First-principles data

Co-Ag-Cu compound CoAgCu (space group P2/m, No. 10) | GGA-PBEsol | calculated Eg: 0.00 eV
Hf-Fe-In compound Hf2FeIn (space group P4/mmm, No. 123), (110)-oriented surface, 4.3 Å thick layer | r²SCAN | ⟨dNN⟩: 2.623 angstrom | slab thickness between the outermost nuclei: 2.218 angstrom | smallest interatomic separation: 2.471 angstrom
Cu4ZnCdPb2Te8 (space group Amm2, No. 38) | WC | electronic DOS in a window of about ±0.4 eV centered on the Fermi energy: 0.373 states/eV per atom
silver zinc telluride AgZnTe2 (space group I-42d, No. 122) | PET-OMat-S (machine-learned potential) | mean atomic volume: 30.6 Å3/atom
Hf2Co4Ga3 (space group C2/m), (010) surface, 8.6 Å film | GGA-PBEsol | ⟨dNN⟩: 2.438 angstrom | slab thickness between the outermost nuclei: 6.981 angstrom | smallest interatomic separation: 2.398 angstrom
Cs2TaBr2I4 (space group C2/m) | GGA-PBEsol | mean atomic volume: 38.7 Å3/atom
Sb4STe5 (space group C2/m, No. 12), freestanding sheet, 1L | N12-SX | valence band maximum below the vacuum level: 4.82 eV
W-Ru-Ir compound W2Ru3Ir3 (space group Pm, No. 6) | r²SCAN | cell parameter a: 5.463 angstrom | unit cell dimension b: 4.370 angstrom | lattice parameter c: 5.482 angstrom
yttrium indium iridium oxide YIn3Ir4O14 (space group R-3m, No. 166) | r²SCAN (remark: doubtful) | formation energy per atom: -1.56 eV per atom
lithium lutetium selenide LiLuSe2 (space group R-3m, No. 166) | HISS | incompressibility: 47 GPa
Mn12Si3Ge (space group Pm-3m, No. 221) | r2SCAN+rVV10 (remark: doubtful: the cell isn't fully relaxed) | formation energy per atom: -0.22 eV per atom
Co2AuSn (space group Pmmm), under +1% of biaxial strain in the (100) plane ({110} on the underlying tetragonal axes) | SOGGA | electronic DOS in a window of about ±0.4 eV centered on the Fermi energy: 1.069 states/eV per atom | spin polarization near the Fermi level: -47.05 % | maximum spin magnetic moment on a single atom: 0.674 μB
Pb3SnS4 (space group P-1), neutral Pb-on-Sn antisite, 32-atom cell | WC | calculated HOMO-LUMO energy gap ΔEHL: 0.067 eV
Mg-Cd-Ag-Cu compound Mg2CdAg3Cu2 (space group C222, No. 21) | SevenNet-l3i5 (machine-learned potential) | mean atomic volume: 17.0 Å3/atom
titanium vanadium molybdenum nitride TiVMo2N4 (space group P3m1, No. 156) | MACE-MPA-0 (machine-learned potential) (remark: without LO-TO splitting) | highest optical phonon frequency at Γ: 588 cm⁻¹
HgZn2SeTe2 (space group P3m1), neutral Hg-on-Zn antisite (site 4 of 4), 36-atom cell, from the pure elements | r2SCAN+SOC | E_form: 0.80 eV
indium gallium aluminum antimonide InGa2AlSb4 (space group C2, No. 5), Sn_In, 1 in every 6 substituted | r²SCAN | cell parameter a: 8.866 angstrom | unit cell dimension b: 12.55 angstrom | lattice parameter c: 4.422 angstrom | mean distance between the dopant and its 4 nearest neighbours: 2.820 angstrom | change in average atomic volume: 0.770 %
Ir5Pt (space group P4/mmm) | GGA-PBEsol | lowest zone-center optical phonon frequency (negative if imaginary): 74.77 cm⁻¹
Pt2Al (space group Pnma), (100) surface, 10.8 Å film | mBEEF | electronic DOS in a window of about ±0.2 eV centered on the Fermi energy: 0.393 states/eV per atom
Ir-Co-Rh-Al compound IrCoRhAl4 (space group Amm2, No. 38) | OFR2 | calculated Eg: 0.00 eV
Mn-Ga-Al compound Mn6Ga5Al (space group Cmmm, No. 65), (010)-oriented surface, 17.1 Å thick layer | r²SCAN | ⟨dNN⟩: 2.659 angstrom | slab thickness between the outermost nuclei: 15.50 angstrom | smallest interatomic separation: 2.642 angstrom
barium molybdate(VI) (space group P21/m, No. 11), (001)-oriented surface, 14.9 Å thick layer | r²SCAN | calculated minimum direct energy gap: 4.414 eV [measured: bulk BaMoO4 (scheelite, I41/a): optical gap 4.3 eV (powder, solid-state synthesis at 900 C, crystallite size 154 nm, UV-Vis absorption)]
Zr-Mo-Ir compound Zr4MoIr3 (space group I4/mmm, No. 139), Fe_Ir (site 2 of 2), 1 in every 12 substituted | r²SCAN | ΔE_sub: 1.62 eV
Sb4SeTe5 (space group Imm2) | GGA-PBEsol | electronic DOS in a window of about ±0.4 eV centered on the Fermi energy: 0.578 states/eV per atom
V3Ag2SbS6 (space group P31m), Cl substituting for S (3-fold site), 1 in 18 | GGA-PBEsol | ΔE_sub: 0.06 eV
strontium metasilicate (space group Pna21, No. 33), (010)-oriented surface, 11.3 Å thick layer | HSE | ⟨dNN⟩: 1.765 angstrom | slab thickness between the outermost nuclei: 9.367 angstrom | smallest interatomic separation: 1.577 angstrom
Ta-Nb-Au compound TaNb3Au8 (space group Immm, No. 71) | HSE | mean atomic volume: 17.1 Å3/atom
Zr2TiPdTe8 (space group Pm), sheet, 2 layers | rVV10 | vacuum work function: 4.88 eV
iron cobalt germanide FeCo14Ge (space group P4/mmm, No. 123) | HSE03 | maximum spin magnetic moment on a single atom: 3.286 μB
kusachiite (bismuth cuprate), Si_Cu, 1 in every 4 substituted | GGA-PBEsol (remark: not the ground state) | ΔE_sub: -3.08 eV
indium aluminum antimonide In2AlSb3 (space group Pmmn, No. 59), (100)-oriented surface, 12.5 Å thick layer | DFT-LDA (remark: doubtful: it includes the strain energy of another functional's geometry) | surface formation energy: 0.55 J/m2
Cs2CdAsH (space group P21/m, No. 11), (010)-oriented surface, 4.5 Å thick layer | DFT-LDA | electron affinity: 1.85 eV